DFT results

When a V_O–F pair near the monoclinic HfO2(001)/amorphous SiO2 heterointerface (0.8 Å into the monoclinic HfO2 from interface 2) is calculated with DFT-HSE06 (remark: one site in one model; includes a wider rearrangement of the stack; this method missed its lab check), the Et − EV (0/-1, m-HfO2) is 5.24 eV.